amorphous InGaZnO4 of low density (4.75 g/cm³), Zn atom (bonded to 4 O; 3.92 Å from the defect) at interstitial H (charge +1; as a hydroxyl; nearest metals Ga at 2.4 Å, In at 2.7 Å, Zn at 2.9 Å, In at 2.9 Å and Zn at 3.2 Å) | LAK on r²SCAN geometries (remark: such values missed their lab check; a learned potential made the glass) | ⁶⁷Zn quadrupolar coupling constant C_Q 43.7 MHz